We ran PBEsol on HSE06 geometries on the Ga_{Al}–Cu_{i} complex in α-Al2O3 (charge +3, spin 1, about C1 symmetry, nucleus: Cu with 6 O at 1.90 to 1.92 Å and 1 Al at 2.28 Å, part of the defect and with the most spin) (remark: not checked against measurements) and found that its quadrupole coupling eQVzz/h of ⁶³Cu is 3.42 MHz.